Calculated properties

At the ωB97M-V//r2SCAN+rVV10 level, HNMe2 adsorbed on bare tetragonal SrTiO3(001), SrO-ended (associative (non-dissociative) adsorption at 0.83 nm⁻²) (remark: the real surface's reconstruction is left out) shows a ΔE_ads (negative means binding) of -0.85 eV. According to rev-vdW-DF2//r2SCAN+rVV10, W(CO)₆ adsorbed on an amorphous Al₂O₃ surface carrying 7.2 F per nm² (associative (non-dissociative) adsorption at 0.90 nm⁻²) (remark: not checked against measurements; one small patch, and a learned potential made the glass; the surface is metastable, as it has a lower form) has a ΔE_ads (negative means binding) of -0.76 eV.